Simulation summary

At the DFT (PBEsol) level, the (010) surface of CoNi2Se4 (C2/m) (5.4 Å film) shows a surface formation energy of 0.59 J/m2. According to DFT (PBEsol), a neutral vacancy on the aluminum sublattice in Al2In3N5 (I-4m2) (50-atom cell) has a net spin magnetic moment per cell of 3 μB and a largest on-site spin moment of 0.444 μB. According to DFT-LDA, a neutral vacancy on the copper sublattice (site 3 of 3) in AgAl2Cu3 (P3m1) (54-atom cell, from the pure elements) (remark: doubtful: it includes the strain energy of another functional's geometry) has a defect formation enthalpy ΔHf of 1.09 eV. According to r2SCAN+SOC, Cu2PdTi2 (P4/nmm) has a density of states N(E) averaged over approximately EF ± 0.2 eV of 0.455 states/eV per atom.